crystal	space group	system	functional	remark	result	experimental value
Na6Se5O	No. 143	-	MACE-MPA-0 (machine-learned potential)	doubtful	formation energy per atom -0.9 eV atom⁻¹	-
MoSSe	No. 187	+1% uniaxial strain along [0001]	GFN1-xTB (tight binding)	doubtful: it relaxed to a cell whose proportions differ from the given one's by over 8%	strain energy E_s 0.460 meV atom⁻¹; σ (uniaxial, tension positive) 0.714 GPa	-
dyscrasite (Ag3Sb)	No. 25	+1.6% uniaxial strain along [100], other dimensions held	PBEsol	-	computed energy gap 0.0 eV	unstrained Ag3Sb (phase not stated): band gap = 0 eV (metallic, no gap)
InGaTe2	-	sheet	PBEsol+D3	doubtful	E_vac − E_VBM 5.2 eV	-
ordered In0.4Ga0.6N	No. 5	-	GFN1-xTB (tight binding)	-	bulk modulus B 91 GPa	-
VRe4	No. 69	-	PET-OMAD-S (machine-learned potential)	-	lowest optical phonon frequency at Γ (imaginary shown as negative) -85.98 cm^-1	-
Cd6Se5Te	No. 146	+2% uniaxial strain along [0001]	PBE0@PBE	-	computed energy gap 2.0 eV	-
orthorhombic Mo2C	-	-	LDA	-	average volume per atom 12 Å³ per atom	-
Al2B2N3P	Pmm2	at 1 GPa	SCAN	doubtful	hole effective mass m_h* harmonically averaged over directions 0.883 m₀	-
K3As	No. 225	-	PET-MAD-S 1.6 (machine-learned potential)	without LO-TO splitting	highest phonon wavenumber at q = 0 (without LO–TO splitting) 126 cm^-1	-
cuprite Cu2O	-	-	GW (G0W0 from PBE)	-	computed energy gap 1.3 eV	band gap = 2.17 eV (cuprite)
NbW3	No. 10	-	SCAN	-	computed energy gap 0.0 eV	-
HfWV2O8	Pmmm	-	PBEsol	-	theoretical density 7.544 g/cm^3; average nearest-neighbor distance 1.956 angstrom; lattice parameter a 2.985 angstrom; b 6.541 angstrom; unit-cell edge length c 6.676 angstrom; average distance from the V site to its 6 nearest neighbors 1.994 angstrom	-
SnZnO2	No. 99	-	LDA	doubtful: the cell is unstable against strain in DFT	elastic tensor component C11 104.0 GPa; elastic tensor component C12 95.22 GPa; elastic tensor component C13 9.29 GPa; elastic tensor component C33 20.39 GPa; elastic tensor component C44 -7.71 GPa	-
HfNbSi4	No. 22	-	PBE	-	N(E) within ~0.2 eV of E_F 0.228 states/eV per atom	-
ZrMoN2	No. 187	-1% biaxial strain in the (10-10) plane	PBEsol	-	average volume per atom 11 Å³ per atom	-